Computed values

At the r2SCAN meta-GGA level, titanium diboride (space group P6/mmm) (AlB2-type structure, in tension along [2-1-10], other stresses relaxed) shows a bond length d of the most stretched B–B pair at a tensile strain of 12.5% of 1.910 Å, a bond length d of the most stretched B–B pair at a tensile strain of 15% of 1.944 Å and a bond length d of the most stretched B–B pair at a tensile strain of 17.5% of 1.978 Å.